Simulation summary

compound	system	functional	remark	result
isolated H⁰–Li⁰ atom pair	classical trajectories on the repulsive branch of the lowest potential curve found, at the stated c.m. energy	scalar-relativistic PBE0	not checked against measurements	transport cross-section σ_tr at E = 100 eV 0.214 Å²; transport cross-section σ_tr at E = 300 eV 0.0570 Å²
an isolated pair of neutral S and Hg atoms	lowest electronic state found, classical scattering by the repulsive part of the potential, by centre-of-mass energy	scalar-relativistic Hartree-Fock	not checked against measurements	transport cross-section σ_tr at E = 100 eV 4.25 Å²; transport cross-section σ_tr at E = 300 eV 2.65 Å²; transport cross-section σ_tr at E = 1000 eV 1.45 Å²; transport cross-section σ_tr at E = 3000 eV 0.734 Å²
isolated Ne⁰–Tl⁰ atom pair	classical trajectories on the repulsive branch of the lowest potential curve found, at the stated c.m. energy	scalar-relativistic ωB97M-V	not checked against measurements	transport cross-section σ_tr at E = 100 eV 3.77 Å²; transport cross-section σ_tr at E = 300 eV 2.25 Å²; transport cross-section σ_tr at E = 1000 eV 1.15 Å²; transport cross-section σ_tr at E = 3000 eV 0.565 Å²
isolated Sb⁰–Lu⁰ atom pair	classical trajectories on the repulsive branch of the lowest potential curve found, at the stated c.m. energy	scalar-relativistic Hartree-Fock	not checked against measurements	transport cross-section σ_tr at E = 100 eV 5.72 Å²; transport cross-section σ_tr at E = 300 eV 3.61 Å²; transport cross-section σ_tr at E = 1000 eV 2.04 Å²; transport cross-section σ_tr at E = 3000 eV 1.15 Å²
isolated Co⁰–W⁰ atom pair	classical trajectories on the repulsive branch of the lowest potential curve found, at the stated c.m. energy	scalar-relativistic MP2	not checked against measurements; far from CCSD(T), as second order isn't enough	transport cross-section σ_tr at E = 100 eV 3.84 Å²; transport cross-section σ_tr at E = 300 eV 2.60 Å²
isolated Se⁰–Hf⁰ atom pair	classical trajectories on the repulsive branch of the lowest potential curve found, at the stated c.m. energy	scalar-relativistic LDA	not checked against measurements	transport cross-section σ_tr at E = 100 eV 4.71 Å²; transport cross-section σ_tr at E = 300 eV 3.02 Å²; transport cross-section σ_tr at E = 1000 eV 1.70 Å²; transport cross-section σ_tr at E = 3000 eV 0.953 Å²
an isolated pair of neutral Li and Cl atoms	lowest electronic state found, classical scattering by the repulsive part of the potential, by centre-of-mass energy	scalar-relativistic CCSD(T)	not checked against measurements; less sure, as one determinant describes the pair poorly	transport cross-section σ_tr at E = 3000 eV 0.0815 Å²
isolated Mg⁰–Se⁰ atom pair	classical trajectories on the repulsive branch of the lowest potential curve found, at the stated c.m. energy	scalar-relativistic ωB97M-V	not checked against measurements	transport cross-section σ_tr at E = 100 eV 3.16 Å²; transport cross-section σ_tr at E = 300 eV 1.81 Å²; transport cross-section σ_tr at E = 1000 eV 0.906 Å²; transport cross-section σ_tr at E = 3000 eV 0.413 Å²
isolated Br⁰–Pd⁰ atom pair	classical trajectories on the repulsive branch of the lowest potential curve found, at the stated c.m. energy	scalar-relativistic CCSD(T)	not checked against measurements; less sure, as one determinant describes the pair poorly	transport cross-section σ_tr at E = 3000 eV 0.863 Å²
an isolated pair of neutral Cs and Hg atoms	lowest electronic state found, classical scattering by the repulsive part of the potential, by centre-of-mass energy	scalar-relativistic Hartree-Fock	not checked against measurements	transport cross-section σ_tr at E = 100 eV 6.23 Å²; transport cross-section σ_tr at E = 300 eV 4.03 Å²; transport cross-section σ_tr at E = 1000 eV 2.36 Å²; transport cross-section σ_tr at E = 3000 eV 1.31 Å²
an isolated pair of neutral O and La atoms	lowest electronic state found, classical scattering by the repulsive part of the potential, by centre-of-mass energy	scalar-relativistic ωB97M-V	not checked against measurements	transport cross-section σ_tr at E = 100 eV 2.98 Å²; transport cross-section σ_tr at E = 300 eV 1.90 Å²; transport cross-section σ_tr at E = 1000 eV 0.932 Å²
isolated Be⁰–Tc⁰ atom pair	classical trajectories on the repulsive branch of the lowest potential curve found, at the stated c.m. energy	scalar-relativistic ωB97M-V	not checked against measurements	transport cross-section σ_tr at E = 100 eV 2.17 Å²; transport cross-section σ_tr at E = 300 eV 1.19 Å²; transport cross-section σ_tr at E = 1000 eV 0.533 Å²; transport cross-section σ_tr at E = 3000 eV 0.220 Å²
isolated Ru⁰–Te⁰ atom pair	classical trajectories on the repulsive branch of the lowest potential curve found, at the stated c.m. energy	scalar-relativistic MP2	not checked against measurements; far from CCSD(T), as second order isn't enough	transport cross-section σ_tr at E = 100 eV 5.34 Å²
isolated C⁰–Co⁰ atom pair	classical trajectories on the repulsive branch of the lowest potential curve found, at the stated c.m. energy	scalar-relativistic MP2	not checked against measurements; far from CCSD(T), as second order isn't enough	transport cross-section σ_tr at E = 100 eV 1.73 Å²; transport cross-section σ_tr at E = 300 eV 1.05 Å²; transport cross-section σ_tr at E = 1000 eV 0.498 Å²; transport cross-section σ_tr at E = 3000 eV 0.204 Å²
isolated Nb⁰–Cs⁰ atom pair	classical trajectories on the repulsive branch of the lowest potential curve found, at the stated c.m. energy	scalar-relativistic LDA	not checked against measurements	transport cross-section σ_tr at E = 100 eV 5.71 Å²; transport cross-section σ_tr at E = 300 eV 3.58 Å²; transport cross-section σ_tr at E = 1000 eV 1.94 Å²; transport cross-section σ_tr at E = 3000 eV 1.04 Å²
an isolated pair of neutral B and Bi atoms	lowest electronic state found, classical scattering by the repulsive part of the potential, by centre-of-mass energy	scalar-relativistic PBE0	not checked against measurements	transport cross-section σ_tr at E = 100 eV 2.93 Å²; transport cross-section σ_tr at E = 300 eV 1.68 Å²; transport cross-section σ_tr at E = 1000 eV 0.813 Å²; transport cross-section σ_tr at E = 3000 eV 0.366 Å²